Calculated properties

When the gas-phase abstraction Cu(P(CH3)3)Cp + H → Cu(P(CH2)(CH3)2)Cp + H2 is calculated with PW6B95-D3(BJ)//ωB97X-D3(BJ) (remark: the same calculation in ωB97M-V missed its lab check on transition metals' reaction enthalpies), the Δ<sub>r</sub>H(298 K) is -17.5 kJ mol⁻¹.

When the gas-phase ligand-exchange reaction AlF<sub>3</sub> + BBr<sub>3</sub> → AlBrF<sub>2</sub> + BBr<sub>2</sub>F is calculated with ωB97M-V//ωB97X-D3(BJ) (remark: not checked against measurements), the Δ<sub>r</sub>H(298 K) is -47.9 kJ mol⁻¹, the ΔG<sub>r</sub> at 1 bar and 100 °C is -55.2 kJ mol⁻¹, the ΔG<sub>r</sub> at 1 bar and 200 °C is -57.2 kJ mol⁻¹, the ΔG<sub>r</sub> at 1 bar and 300 °C is -59.2 kJ mol⁻¹ and the ΔG<sub>r</sub> at 1 bar and 400 °C is -61.1 kJ mol⁻¹.

When the protolytic elimination of HF from RhF<sub>6</sub> + CH<sub>3</sub>OH to form Rh(CH<sub>3</sub>O)F<sub>5</sub> in the gas phase is calculated with PW6B95-D3(BJ)//ωB97X-D3(BJ) (remark: the same calculation in ωB97M-V missed its lab check on transition metals' reaction enthalpies; spin-contaminated; a ground state's spin is unsure), the Δ<sub>r</sub>H(298 K) is -125.0 kJ mol⁻¹.

When the gas-phase protolysis Ta(CH3)2Cl2F + HF → Ta(CH3)Cl2F2 + CH4 is calculated with CCSD(T)//ωB97X-D3(BJ) (remark: the same calculation in ωB97M-V missed its lab check on transition metals' reaction enthalpies), the Δ<sub>r</sub>H(298 K) is -171.6 kJ mol⁻¹.

We ran CCSD(T)//ωB97X-D3(BJ) on the gas-phase ligand-exchange reaction IrCl(CO)<sub>3</sub> + Si<sub>2</sub>H<sub>6</sub> → IrH(CO)<sub>3</sub> + SiH<sub>3</sub>SiH<sub>2</sub>Cl (remark: not checked against measurements) and found that its Δ<sub>r</sub>H(298 K) is -11.8 kJ mol⁻¹.

We ran r2SCAN-D4//ωB97X-D3(BJ) on the gas-phase ligand-exchange reaction Si(CH<sub>3</sub>)(OCH<sub>3</sub>)<sub>3</sub> + Al(CH<sub>3</sub>)<sub>3</sub> → Si(CH<sub>3</sub>)<sub>2</sub>(OCH<sub>3</sub>)<sub>2</sub> + Al(CH<sub>3</sub>O)(CH<sub>3</sub>)<sub>2</sub> (remark: not checked against measurements) and found that its Δ<sub>r</sub>H(298 K) is -31.2 kJ mol⁻¹.

We ran ωB97M-V//ωB97X-D3(BJ) on the gas-phase reaction Al(CH<sub>3</sub>CH(CH<sub>3</sub>)O)(CH<sub>3</sub>O)(CH<sub>3</sub>) + CH<sub>3</sub>OH → Al(CH<sub>3</sub>CH(CH<sub>3</sub>)O)(CH<sub>3</sub>O)<sub>2</sub> + CH<sub>4</sub> and found that its Δ<sub>r</sub>H(298 K) is -127.9 kJ mol⁻¹, its ΔG<sub>r</sub> at 1 bar and 100 °C is -115.0 kJ mol⁻¹, its ΔG<sub>r</sub> at 1 bar and 200 °C is -110.9 kJ mol⁻¹, its ΔG<sub>r</sub> at 1 bar and 300 °C is -106.6 kJ mol⁻¹ and its ΔG<sub>r</sub> at 1 bar and 400 °C is -102.1 kJ mol⁻¹.

When the gas-phase ligand exchange Rh(hfac)(CO)2 + SiH3N(CH3)2 → Rh(N(CH3)2)(CO)2 + SiH3OC(CF3)(CHC(CF3)(O)) (hfac: hexafluoroacetylacetonate) is calculated with PW6B95-D3(BJ)//ωB97X-D3(BJ) (remark: not checked against measurements), the Δ<sub>r</sub>H(298 K) is 142.9 kJ mol⁻¹.

When the gas-phase ligand-exchange reaction CrO<sub>2</sub>Cl<sub>2</sub> + AlH(CH<sub>3</sub>)<sub>2</sub> → CrH(O)<sub>2</sub>Cl + Al(CH<sub>3</sub>)<sub>2</sub>Cl is calculated with PBE0-D3(BJ)//ωB97X-D3(BJ) (remark: not checked against measurements; a species has a lower, rearranged form), the Δ<sub>r</sub>H(298 K) is -81.2 kJ mol⁻¹.

We ran ωB97M-V//ωB97X-D3(BJ) on the gas-phase reaction Ru(cyclo[CHCHCHCHN])(EtCp) + SiF(OSiH3)3 → Ru(cyclo[CHCHCHCHN])F + Si(OSiH3)3(cyclo[C(CH2CH3)CHCHCHCH]) (second reactant: a molecular model of a fluoride; surface modeled: silica) (remark: not checked against measurements) and found that its Δ<sub>r</sub>H(298 K) is 390.9 kJ mol⁻¹, its ΔG<sub>r</sub> at 1 bar and 100 °C is 385.0 kJ mol⁻¹, its ΔG<sub>r</sub> at 1 bar and 200 °C is 383.5 kJ mol⁻¹, its ΔG<sub>r</sub> at 1 bar and 300 °C is 382.0 kJ mol⁻¹ and its ΔG<sub>r</sub> at 1 bar and 400 °C is 380.6 kJ mol⁻¹.

When the gas-phase ligand-exchange reaction W(CH<sub>3</sub>)<sub>6</sub> + GeH<sub>4</sub> → WH(CH<sub>3</sub>)<sub>5</sub> + GeH<sub>3</sub>CH<sub>3</sub> is calculated with r2SCAN-D4//ωB97X-D3(BJ) (remark: not checked against measurements), the Δ<sub>r</sub>H(298 K) is -30.9 kJ mol⁻¹.

We ran CCSD(T)//ωB97X-D3(BJ) on the gas-phase ligand-exchange reaction RhHCl<sub>2</sub> + SiH<sub>4</sub> → RhH<sub>2</sub>Cl + SiH<sub>3</sub>Cl (remark: not checked against measurements; a large T1 diagnostic) and found that its Δ<sub>r</sub>H(298 K) is -63.7 kJ mol⁻¹.